{"compound": "(11-20) ordered Mg0.25Cd0.75S0.25Te0.75 surface", "space_group": "R3m, No. 160", "system": "film thickness 6.7 Å", "method": "PBEsol", "E_vac − E_VBM [eV]": 5.50}
{"compound": "Cs2Cd2SnTe4", "space_group": "C2/m", "system": "(010) surface, 7.0 Å film", "method": "HSE06", "E_vac − E_VBM [eV]": 3.33}
{"compound": "(001) LuMoO4Cl surface", "space_group": "P-1, No. 2", "system": "film thickness 13.0 Å", "method": "mTASK", "E_vac − E_VBM [eV]": 8.60}
{"compound": "ordered Hf0.25Zr0.75S2", "system": "tellurium-for-sulfur substitution (next to 3 Zr) in a sheet, substitution level 1/24", "method": "LDA", "E_vac − E_VBM [eV]": 6.42}
{"compound": "Ba2H3I", "space_group": "P-3m1", "system": "(11-20) surface, 8.9 Å film", "method": "LDA", "E_vac − E_VBM [eV]": 3.86}
{"compound": "AgBi3O4Br2", "space_group": "Amm2", "system": "(110) surface, 5.9 Å film", "method": "HSE12", "E_vac − E_VBM [eV]": 6.06}
{"compound": "(110) chalcopyrite zinc germanium nitride surface", "system": "film thickness 6.4 Å", "method": "r2SCAN", "E_vac − E_VBM [eV]": 5.98}
{"compound": "YLuO3", "space_group": "R3c", "system": "(11-20) surface, 8.5 Å film", "method": "r2SCAN+D3(BJ)", "E_vac − E_VBM [eV]": 5.79}
{"compound": "InTaO4", "space_group": "C2/m", "system": "(001) surface, 13.2 Å film", "method": "HSEsol", "E_vac − E_VBM [eV]": 9.47}
{"compound": "(110) B2CS surface", "space_group": "I-42d, No. 122", "system": "film thickness 7.3 Å", "method": "PBEsol", "E_vac − E_VBM [eV]": 5.03}
{"compound": "(110) InGaNAs surface", "space_group": "Pmc21, No. 26", "system": "film thickness 6.6 Å", "method": "LDA", "E_vac − E_VBM [eV]": 5.35}
{"compound": "Sc2Se2Te", "space_group": "Immm", "system": "(100) surface, 3.9 Å film", "method": "TM", "E_vac − E_VBM [eV]": 5.50}